Calculated properties

r2SCAN meta-GGA gives Mg2Bi2O7 (C2/m) an average nearest-neighbor distance at the 4-coordinate Bi site of 2.011 Å.
DFT (PBE) predicts that monoclinic bismuth gallium aluminum phosphide (BiGa2AlP4) (Pm) has an average nearest-neighbor distance at the 4-coordinate Bi site of 2.755 Å.